| formula | symmetry | method | Debye temperature from elastic constants [K] |
|---|---|---|---|
| rhombohedral Sb2ScAlO6 | R3m | MACE-MPA-0 (machine-learned potential) | 379.8 |
| rhombohedral RaB2H6 | R3m | DFT (PBEsol) | 204.0 |
| orthorhombic PdPt5Si3 | Amm2 | DFT (PBEsol) | 251.4 |
| CaCdPH | R-3m | DFT (PBEsol) | 380.2 |
| trigonal Ag2SrSe2 | P-3m1 | DFT (PBEsol) | 190.2 |
| tetragonal ZnBa2Te2F2 | P-4m2 | DFT (PBEsol) | 226.4 |
| hexagonal Ag2Ti | P6/mmm | BEEF-vdW | 254.0 |
| ScPt2In | Cmcm | DFT (PBEsol) | 265.9 |
| Na2CdSnBr6 | R3 | r2SCAN meta-GGA | 154.8 |
| tetragonal AlGaSb2 | P-4m2 | DFT (PBEsol) | 267.3 |
| Zr4CN3 | Pmmm | DFT (PBEsol) | 699.0 |
| monoclinic calcium indate (CaIn2O4) | P21/m | MACE-MPA-0 (machine-learned potential) | 364.6 |
| rhombohedral Zn3Mg2Se5 | R3m | DFT (PBEsol) | 252.3 |
| tetragonal SnCa3S4 | P4/mmm | DFT (PBEsol) | 387.0 |
| TaRhPtPd | I-4m2 | DFT (PBEsol) | 366.2 |
| cubic PbCd3Se4 | Pm-3m | PET-OMat-S (machine-learned potential) | 219.7 |
| rhombohedral Zn3Ba3SbAs2H3 | R3 | HSEsol | 302.8 |
| orthorhombic SnGa2Sr3Ge | Imm2 | HSE06 hybrid DFT | 269.7 |
| rhombohedral Cr2CP2 | R-3m | HSE06+D3(BJ) | 697.7 |
| Rh2MgIn | P4/mmm | DFT (PBEsol) | 388.7 |
| orthorhombic Ag4HfMg | Cmmm | DFT (PBEsol) | 241.0 |
| CaInSiH | P3m1 | HISS | 364.2 |
| tetragonal AlCuNi2 | P4/mmm | DFT (PBEsol) | 508.5 |
| Mg3S2Se | Immm | r2SCAN meta-GGA | 507.1 |